Calculated properties

Rh₄Ir₄Pt in I4/mmm by r²SCAN → field gradient Vzz (Ir) -2.33 ×10²¹ V/m², field gradient's asymmetry (Ir) 0.06, quadrupole coupling size (Ir) 46.1 MHz, highest NQR line (Ir) 23.0 MHz
Ag₃SbS₄ in Pmn2₁ by r²SCAN → hole polaron mass 0.74 m_e
Pd6PtGa in P4/mmm by r²SCAN → field gradient Vzz (Pt) -7.52 ×10²¹ V/m², field gradient's asymmetry (Pt) 0.00
BaBiF₆ in P4₂/mcm by r²SCAN → electrons per atom (filled shells, F 2p) 5.7, band centre from the valence band top (filled shells, F 2p) -3.16 eV
CaRhTeO₆ in P312 by r²SCAN → rms displacement at 298 K (Ca, c) 0.075 Å, rms displacement at 298 K (Ca, perpendicular to c) 0.085 Å, rms displacement at 298 K (Rh, c) 0.072 Å, rms displacement at 298 K (Rh, perpendicular to c) 0.055 Å, rms displacement at 298 K (Te, c) 0.071 Å, rms displacement at 298 K (Te, perpendicular to c) 0.056 Å
Zr2Ir2In in P4/mbm by r²SCAN → quadrupole coupling size (Ir) 246 MHz, highest NQR line (Ir) 133 MHz
CuAuZn2 in I-4m2 by r²SCAN → field gradient Vzz (Au) -14.1 ×10²¹ V/m², field gradient's asymmetry (Au) 0.00
VIrAl₂ in P4/mmm by r²SCAN → quadrupole coupling size (Ir) 62.7 MHz, highest NQR line (Ir) 31.4 MHz